Calculated properties

crystal	space group	case	method	remark	result	experiment
Al6As2PSb3	Cm	-	DFT-PBEsol	-	calculated density 3.834 g/cc; mean nearest-neighbour distance 2.480 Å; length of lattice vector a 7.205 Å; lattice constant b 12.48 Å; lattice parameter c 7.230 Å; angle between the a and c axes of the conventional cell 109.4 deg	-
Fe2AsI	P4mm, No. 99	2D slab, 1 layer	PBE+rVV10L	doubtful	WF 5.2 eV	-
sodium peroxide	P-62m, No. 189	-	DFT-r2SCAN	-	E_form -1.2 eV atom⁻¹	formation enthalpy -504.6 kJ/mol for Na2O2 (298 K)
chalcopyrite NaPN2	I-42d	(110) surface, 8.8 Å film	DFT-PBEsol	-	electron affinity (EA) 2.3 eV	-
NbV2B3	P-3m1, No. 164	-	MACE-MPA-0 (machine-learned potential)	-	volume per atom 11 Å³/atom	-
alpha-quartz silica	-	(0001) face, 5.5 Å film	DFT-PBE	-	electron affinity (EA) 4.8 eV	SiO2 (amorphous): electron affinity 0.9 eV (300 K, approximate)
Sn8AuIn	C222, No. 21	-	SevenNet-0 (machine-learned potential)	doubtful: it relaxed to a cell whose proportions differ from the given one's by over 8%	E_form 0.0 eV atom⁻¹	-
Si7C	P-43m	-	Tersoff (force field)	-	polycrystalline transverse sound velocity 5.254 km s⁻¹; ΘD (elastic) 677.2 K	-
MnFePtNi	P4mm	-	DFT-PBEsol	-	E_form -0.1 eV atom⁻¹	-
Cd3Ta	P4/mmm, No. 123	W_Ta, under +0.5% of biaxial strain in the (001) plane, 1 in 8	DFT-PBEsol	-	substitutional energy 1.1 eV	-
In4LaCa3	I-4m2, No. 119	-	DFT-PBEsol	-	density of states within about 0.4 eV of the Fermi energy 0.561 states/eV per atom; mixing energy relative to CaIn and LaIn in the I4/mmm structure -1.836 meV/atom	-
Sr2CrHfO6	Fm-3m	-	DFT-r2SCAN	-	length of lattice vector a 7.917 Å	-
cubic barium zirconate	Pm-3m, No. 221	Sb_Zr, 1 in 7	DFT-PBE	-	length of lattice vector a 4.241 Å; ⟨dNN⟩ (dopant site, 6-fold coordination) 2.160 Å; atomic volume change ΔΩ/Ω0 0.715 %	-
Al4ScYN6	Cm, No. 8	-	SCAN	doubtful: it includes the strain energy of another functional's geometry	E_form -1.5 eV atom⁻¹	-
AgAl3	Pm-3m, No. 221	(111) face, 9.3 Å film	DFT-PBEsol	-	mean nearest-neighbour distance 2.824 Å; distance between the top and bottom atomic planes of the slab 7.128 Å; shortest interatomic distance 2.815 Å	-
Cu2BaPAs	I4mm, No. 107	Si_As, 1 in 5	DFT-PBEsol	-	length of lattice vector a 4.132 Å; lattice parameter c 11.10 Å; ⟨dNN⟩ (dopant site, 4-fold coordination) 2.390 Å; atomic volume change ΔΩ/Ω0 -1.826 %	-